DFT results

With r2SCAN+rVV10, we obtain for the reaction C2H5O* + H2O → EtOH + OH* at a full inhibitor layer of ethanol (bound by EtOH + OH* → C2H5O* + H2O; 3.4 per nm²) on amorphous SiO2 surface with an OH density of 4.1 nm⁻² (1.45 nm² supercell) (remark: this method missed its lab check on layers' densities and losses; one patch of a glass that a learned potential made; the slab has a lower form) an E(adsorbed products) − E(separated reactants) of -0.46 eV, a reaction energy between isolated reactants and isolated products of 0.12 eV and a byproduct desorption energy, E_des of 0.59 eV.
With r²SCAN, we obtain for an O atom (bonded to 1 Ga and 3 Zn; 3.15 Å from the defect) at interstitial H (charge -1; as a hydroxyl; nearest metals Zn at 2.5 Å, Zn at 2.7 Å, Zn at 2.8 Å, Ga at 2.9 Å and Ga at 3.0 Å) in a-Ga-Zn-O (cation ratio Ga:Zn = 1:2) (remark: such values missed their lab check; a learned potential made the glass; it may ionize in a larger cell; metals trap two of the electrons, and in HSE06 such forms are almost never as stable as charge +1; the sign means little, as η is near 1) a C_Q(¹⁷O) of -1.84 MHz and a quadrupole asymmetry parameter η of 0.92.
With r2SCAN+rVV10//rev-vdW-DF2, we obtain for the dissociation of adsorbed C2 into 2 C adatoms on N/Ti-terminated TiN(100) (remark: not checked against measurements) a reaction energy E_rxn, non-interacting separate adsorbates of 1.13 eV.
Calculations on the reaction AlH2(CH3)* → AlH(CH3)* + H* on Al-terminated Al3Ti(110) with RPBE//rev-vdW-DF2 (remark: this method puts whole depositions too far uphill) yield a reaction energy E_rxn, non-interacting separate adsorbates of 0.12 eV.